Computed values

PdGe64 (palladium germanide) (space group R-3m, No. 166), C at an interstitial site (C_i)
functional: DFT-r2SCAN
C binding energy (one added atom): -3.77 eV
ΔV on adding one C atom: 16.5 Å3
change in total magnetization of the cell upon insertion of one C atom: 0.00 Bohr magnetons

MgHf3N4 (space group Pm-3m), interstitial C
functional: DFT-r2SCAN
C binding energy (one added atom): -4.30 eV
ΔV on adding one C atom: 8.4 Å3
change in total magnetization of the cell upon insertion of one C atom: 0.00 Bohr magnetons

linnaeite (Co3S4), C at an interstitial site (C_i)
functional: DFT-r2SCAN
remark: may include the filling of a band
C binding energy (one added atom): -3.45 eV

Pt5Ge (platinum germanide) (space group C2/m, No. 12), C at an interstitial site (C_i)
functional: DFT-r2SCAN
C binding energy (one added atom): -1.76 eV
ΔV on adding one C atom: 11.1 Å3
change in total magnetization of the cell upon insertion of one C atom: 0.00 Bohr magnetons

Zr3SiO8 (space group I-42m, No. 121), C at an interstitial site (C_i)
functional: DFT-r2SCAN
remark: with the framework broken
C binding energy (one added atom): -7.17 eV

ilmenite LiNbO3, C at an interstitial site (C_i)
functional: DFT-r2SCAN
C binding energy (one added atom): -4.62 eV
ΔV on adding one C atom: 9.2 Å3
change in total magnetization of the cell upon insertion of one C atom: 0.00 Bohr magnetons

ordered Zr0.5Ti2.5N2 (space group C2/m, No. 12), C at an interstitial site (C_i)
functional: DFT-r2SCAN
C binding energy (one added atom): 2.22 eV
ΔV on adding one C atom: 2.6 Å3
change in total magnetization of the cell upon insertion of one C atom: 0.00 Bohr magnetons

Pt3Si (platinum silicide) (space group C2/m, No. 12), C at an interstitial site (C_i)
functional: DFT-r2SCAN
C binding energy (one added atom): -3.57 eV
ΔV on adding one C atom: 12.9 Å3
change in total magnetization of the cell upon insertion of one C atom: 0.00 Bohr magnetons

ordered Mg0.5Cd0.5Te (space group P-4m2, No. 115), C at an interstitial site (C_i)
functional: r2SCAN+rVV10
C binding energy (one added atom): -5.09 eV
ΔV on adding one C atom: 13.6 Å3
change in total magnetization of the cell upon insertion of one C atom: 2 Bohr magnetons

Ge13Sb13Te32 (space group P1, No. 1), C at an interstitial site (C_i)
functional: r2SCAN+rVV10
C binding energy (one added atom): -2.47 eV
ΔV on adding one C atom: 24.6 Å3
change in total magnetization of the cell upon insertion of one C atom: 0.00 Bohr magnetons

orthorhombic perovskite GdGaO3, C at an interstitial site (C_i)
functional: DFT-r2SCAN
C binding energy (one added atom): -6.58 eV
ΔV on adding one C atom: 15.1 Å3
change in total magnetization of the cell upon insertion of one C atom: 0.00 Bohr magnetons

Cu3Au-type MnNi3, C at an interstitial site (C_i)
functional: DFT-r2SCAN
C binding energy (one added atom): -0.38 eV
ΔV on adding one C atom: 6.4 Å3
change in total magnetization of the cell upon insertion of one C atom: 0.29 Bohr magnetons

Zr4AlN2 (zirconium aluminum nitride) (space group Cmcm, No. 63), C at an interstitial site (C_i)
functional: DFT-r2SCAN
C binding energy (one added atom): 0.02 eV
ΔV on adding one C atom: 4.9 Å3
change in total magnetization of the cell upon insertion of one C atom: 0.00 Bohr magnetons

Pt3Si2 (platinum silicide) (space group Cmcm, No. 63), C at an interstitial site (C_i)
functional: DFT-r2SCAN
remark: sensitive to the k-mesh
C binding energy (one added atom): -2.66 eV

NbNi9Sn2 (space group P4/mmm), interstitial C
functional: DFT-r2SCAN
C binding energy (one added atom): -0.86 eV
ΔV on adding one C atom: 7.8 Å3
change in total magnetization of the cell upon insertion of one C atom: 0.00 Bohr magnetons

Zr5O2N (space group C2/c), interstitial C
functional: DFT-r2SCAN
C binding energy (one added atom): 1.36 eV
ΔV on adding one C atom: 3.2 Å3
change in total magnetization of the cell upon insertion of one C atom: 0.00 Bohr magnetons

Ta3W (space group Immm), interstitial C
functional: DFT-r2SCAN
remark: sensitive to the k-mesh
C binding energy (one added atom): 0.78 eV

TaNb2B4 (tantalum niobium boride) (space group Immm, No. 71), C at an interstitial site (C_i)
functional: DFT-r2SCAN
C binding energy (one added atom): -2.75 eV
ΔV on adding one C atom: 9.2 Å3
change in total magnetization of the cell upon insertion of one C atom: 0.00 Bohr magnetons

Lu2O3 (space group Ia-3), interstitial C
functional: DFT-r2SCAN
C binding energy (one added atom): -5.35 eV
ΔV on adding one C atom: 8.7 Å3
change in total magnetization of the cell upon insertion of one C atom: 2 Bohr magnetons

La4Pd3Sn (space group Pmm2), interstitial C
functional: DFT-r2SCAN
C binding energy (one added atom): -0.71 eV
ΔV on adding one C atom: 3.0 Å3
change in total magnetization of the cell upon insertion of one C atom: 0.00 Bohr magnetons

CoB (cobalt boride) (space group Pnma, No. 62), C at an interstitial site (C_i)
functional: DFT-r2SCAN
C binding energy (one added atom): -4.27 eV
ΔV on adding one C atom: 8.7 Å3
change in total magnetization of the cell upon insertion of one C atom: 0.00 Bohr magnetons

MgHg2Se3 (magnesium mercury selenide) (space group Imm2, No. 44), C at an interstitial site (C_i)
functional: r2SCAN+rVV10
C binding energy (one added atom): -4.68 eV
ΔV on adding one C atom: 3.6 Å3
change in total magnetization of the cell upon insertion of one C atom: 0.00 Bohr magnetons

SrGa4O7 (strontium gallium oxide) (space group C2/c, No. 15), C at an interstitial site (C_i)
functional: DFT-r2SCAN
C binding energy (one added atom): -3.72 eV
ΔV on adding one C atom: 10.4 Å3
change in total magnetization of the cell upon insertion of one C atom: 0.00 Bohr magnetons

ordered TiGe0.25Si0.75 (space group P21/m, No. 11), C at an interstitial site (C_i)
functional: DFT-r2SCAN
C binding energy (one added atom): -1.61 eV
ΔV on adding one C atom: 4.8 Å3
change in total magnetization of the cell upon insertion of one C atom: 0.00 Bohr magnetons